Simulation summary

According to LAK on r2SCAN geometries, an In atom (neighbours O at 2.09, 2.17, 2.19 and 2.22 Å; H at 1.74 Å; nearest metal In at 3.27 Å; 1.74 Å from the defect) at interstitial H (charge -1; as H on metal; nearest metals In at 1.7 Å, In at 2.0 Å, In at 3.1 Å, In at 3.5 Å and Ga at 3.7 Å) in amorphous InGaZnO_x (In/Ga/Zn molar ratio 10/1/1) (remark: such values missed their lab check, which had only other elements; a learned potential made the glass; usually not the lowest form at this charge) has a nuclear quadrupole interaction constant C_Q(¹¹⁵In) of -277 MHz and an electric field gradient asymmetry parameter of 0.23. At the HSE06 level, B on Al's site next to Mg on Al's site in wurtzite AlN in P63mc (charge 0, spin 1/2, about Cs symmetry, nucleus: N with 1 B at 1.47 Å, 2 Al at 1.90 to 1.91 Å and 1 Mg at 2.12 Å, 3.26 Å from the atom with the most spin) (remark: the sign means little, as η is near 1) shows a ¹⁴N NQCC of 1.01 MHz and an asymmetry parameter η of 0.95.